PuNi (space group Cmcm) by r²SCAN -> absorptive part of the interband relative permittivity at 0.5 eV 55, absorptive part of the interband relative permittivity at 0.75 eV 43, absorptive part of the interband relative permittivity at 1 eV 32, absorptive part of the interband relative permittivity at 1.25 eV 33, absorptive part of the interband relative permittivity at 1.5 eV 32, absorptive part of the interband relative permittivity at 2 eV 24
Zr8ZnC4 (space group I4/m) by r²SCAN -> absorptive part of the interband relative permittivity at 0.5 eV 55, absorptive part of the interband relative permittivity at 0.75 eV 39, absorptive part of the interband relative permittivity at 1 eV 35, absorptive part of the interband relative permittivity at 1.25 eV 24, absorptive part of the interband relative permittivity at 1.5 eV 17, absorptive part of the interband relative permittivity at 2 eV 13
NbMn2Pt (space group P4/mmm) by r²SCAN -> absorptive part of the interband relative permittivity at 0.5 eV 19, absorptive part of the interband relative permittivity at 0.75 eV 21, absorptive part of the interband relative permittivity at 1 eV 29, absorptive part of the interband relative permittivity at 1.25 eV 37, absorptive part of the interband relative permittivity at 1.5 eV 37, absorptive part of the interband relative permittivity at 2 eV 29
tetragonal ZnPdSrSb₂ (space group P4/nmm) by r²SCAN -> absorptive part of the interband relative permittivity at 3 eV 17, absorptive part of the interband relative permittivity at 5 eV 7.9
rhombohedral Al₃Pd₄Ti (space group R3̄m) by r²SCAN -> absorptive part of the interband relative permittivity at 3 eV 8.1, absorptive part of the interband relative permittivity at 5 eV 8.4
VFe2Pd (space group P4/mmm) by r²SCAN -> absorptive part of the interband relative permittivity at 0.5 eV 49, absorptive part of the interband relative permittivity at 0.75 eV 28, absorptive part of the interband relative permittivity at 1 eV 21, absorptive part of the interband relative permittivity at 1.25 eV 28, absorptive part of the interband relative permittivity at 1.5 eV 35, absorptive part of the interband relative permittivity at 2 eV 35
monoclinic ZnPd₆Sr₂Si (space group C2/m) by r²SCAN -> absorptive part of the interband relative permittivity at 0.5 eV 54, absorptive part of the interband relative permittivity at 0.75 eV 23, absorptive part of the interband relative permittivity at 1 eV 19, absorptive part of the interband relative permittivity at 1.25 eV 17, absorptive part of the interband relative permittivity at 1.5 eV 17, absorptive part of the interband relative permittivity at 2 eV 19
cubic Zn₄NbZr (space group F4̄3m) by r²SCAN -> absorptive part of the interband relative permittivity at 3 eV 16, absorptive part of the interband relative permittivity at 5 eV 8.2
orthorhombic RhZr₃N (space group Cmcm) by r²SCAN -> absorptive part of the interband relative permittivity at 0.5 eV 58, absorptive part of the interband relative permittivity at 0.75 eV 42, absorptive part of the interband relative permittivity at 1 eV 33, absorptive part of the interband relative permittivity at 1.25 eV 33, absorptive part of the interband relative permittivity at 1.5 eV 28, absorptive part of the interband relative permittivity at 2 eV 18
Ta5GaGe2 (space group I4/mcm) by r²SCAN -> absorptive part of the interband relative permittivity at 0.5 eV 73, absorptive part of the interband relative permittivity at 0.75 eV 54, absorptive part of the interband relative permittivity at 1 eV 38, absorptive part of the interband relative permittivity at 1.25 eV 30, absorptive part of the interband relative permittivity at 1.5 eV 27, absorptive part of the interband relative permittivity at 2 eV 20
Sc2Mg3AgAu2 (space group P-4m2) by r²SCAN -> absorptive part of the interband relative permittivity at 0.5 eV 47, absorptive part of the interband relative permittivity at 0.75 eV 61, absorptive part of the interband relative permittivity at 1 eV 33, absorptive part of the interband relative permittivity at 1.25 eV 25, absorptive part of the interband relative permittivity at 1.5 eV 15, absorptive part of the interband relative permittivity at 2 eV 10
tetragonal Ni₈Si (space group I4/mmm) by r²SCAN -> absorptive part of the interband relative permittivity at 3 eV 11, absorptive part of the interband relative permittivity at 5 eV 5.6
cubic Ni₃BaP₃ (space group Pm3̄n) by r²SCAN -> absorptive part of the interband relative permittivity at 0.5 eV 61, absorptive part of the interband relative permittivity at 0.75 eV 48, absorptive part of the interband relative permittivity at 1 eV 39, absorptive part of the interband relative permittivity at 1.25 eV 32, absorptive part of the interband relative permittivity at 1.5 eV 32, absorptive part of the interband relative permittivity at 2 eV 9.7
tetragonal Sn₂AlAuBa (space group I4mm) by r²SCAN -> absorptive part of the interband relative permittivity at 3 eV 16, absorptive part of the interband relative permittivity at 5 eV 5.1
tetragonal Cu₄PtPd₃ (space group P4/mmm) by r²SCAN -> absorptive part of the interband relative permittivity at 3 eV 11, absorptive part of the interband relative permittivity at 5 eV 5.7
La2Ni4InSi3 (space group P-4m2) by r²SCAN -> absorptive part of the interband relative permittivity at 3 eV 11, absorptive part of the interband relative permittivity at 5 eV 9.0